| Crystal | Case | Functional | Remark | q(E$_F$ = E$_{VBM}$), InP [e] | Stable charge state for the Fermi level at the InP conduction band minimum [e] |
|---|---|---|---|---|---|
| V_P near the interface of Al$_2$O$_3$ with the In-terminated (001) face of InP | 4.9 Å into the InP from interface 2, the lower cation-terminated (001) face of InP against Al2O3, at a site bonded to 4 In | DFT-HSE06 | one site in one model; shallow levels aren't counted | 3 | -1 |
| V_P near the interface of HfO$_2$ with the In-terminated (001) face of InP | at 8.0 Å into InP off interface 1, the cation-terminated InP (001) upper face bordering HfO$_2$, with bonds to 4 In | HISS | one site in one model; shallow levels aren't counted | 3 | -1 |